When a sheet of As4P3Br3 (+1.2% uniaxial strain along a shortest lattice vector) is calculated with PBE, the transverse strain in the plane is -0.035 %.

When a freestanding sheet of ordered WS<sub>1.5</sub>Se<sub>0.5</sub> (+1.5% uniaxial strain along a shortest lattice vector) is calculated with PBEsol, the transverse strain in the plane is -0.305 %.

When a freestanding sheet of MoReS<sub>2</sub>Se<sub>2</sub> (+1.5% uniaxial strain in its plane, at right angles to a shortest lattice vector) is calculated with PBEsol, the transverse strain in the plane is -0.250 %.

When a sheet of MoW3Se6Te2 (-1% uniaxial strain in its plane, at right angles to a shortest lattice vector) is calculated with PBEsol, the transverse strain in the plane is 0.176 %.

When a freestanding sheet of ScBiSb<sub>2</sub>Se<sub>2</sub>Te<sub>4</sub> (+3% uniaxial strain along a shortest lattice vector) is calculated with PBE, the transverse strain in the plane is -0.674 %.

We ran PBEsol on a freestanding sheet of ordered NbSe<sub>0.5</sub>Te<sub>1.5</sub> (+0.8% uniaxial strain along a shortest lattice vector) and found that its transverse strain in the plane is -0.195 %.

When a freestanding sheet of MnFeSSe (+2.4% uniaxial strain in its plane, at right angles to a shortest lattice vector) is calculated with PBEsol (remark: doubtful), the transverse strain in the plane is -0.581 %.

We ran PBEsol on a freestanding sheet of PbCl<sub>2</sub> (+1% uniaxial strain along a shortest lattice vector) (remark: doubtful) and found that its transverse strain in the plane is 0.261 %.

When a sheet of InGaSe2 (+0.8% uniaxial strain along a shortest lattice vector) is calculated with PBEsol, the transverse strain in the plane is -0.217 %.

When a sheet of WMoS4 (-1% uniaxial strain in its plane, at right angles to a shortest lattice vector) is calculated with r2SCAN, the transverse strain in the plane is 0.246 %.

When a freestanding sheet of Sn<sub>2</sub>NBr (-0.8% uniaxial strain in its plane, at right angles to a shortest lattice vector) is calculated with PBE, the transverse strain in the plane is 0.203 %.

When a freestanding sheet of MnFeBr<sub>4</sub> (+2% uniaxial strain in its plane, at right angles to a shortest lattice vector) is calculated with PBEsol, the transverse strain in the plane is -0.482 %.